{"compound": "amorphous InGaZnO4 with a low mass density of 5.53 g cm⁻³", "system": "O atom (bonded to 3 In and 1 Zn at 1.94 to 2.18 Å), pristine structure from quench run 8", "method": "LAK on r2SCAN geometries", "remark": "such values missed their lab check; a learned potential made the glass", "quadrupole coupling C_Q of ¹⁷O [MHz]": -2.30}